1. Sc6Ru7Al16 in Fm-3m: r²SCAN ΔHf -0.71 eV atom⁻¹